DFT results

r2SCAN+rVV10 predicts that trigonal Sn<sub>2</sub>Mo<sub>3</sub>O<sub>8</sub> (tin molybdenum oxide) (P3m1) has a crystal density of 5.60 g cm⁻³, a decomposition energy ΔE<sub>d</sub> (compound minus competing phases) of 122 meV atom⁻¹ and an E<sub>coh</sub> of 5.49 eV/atom.

DFT (r2SCAN) gives Mn2Co3NiGe2 (P-4m2) a magnetization M of 1.38 Bohr magnetons per atom.